Simulation summary

r2SCAN+rVV10 run on niobium(310) (Im-3m, #229) finished: surface formation energy = 2.71 J/m²; vs measured: Nb (Im-3m): mean surface energy 2.1 J/m² (high temperature, near melting point)
DFT-r2SCAN run on Cu2HgSiTe2Se2 (P1), (101) surface finished: surface formation energy = 0.31 J/m²
DFT-r2SCAN run on copper tin telluride (Cu₅Sn₂Te₇) (C2, #5), (111) slab finished: surface formation energy = 0.41 J/m²
DFT-r2SCAN run on Ba₃SrSb₂O₉(10-14) (P6₃/m, #176) finished: surface formation energy = 0.94 J/m²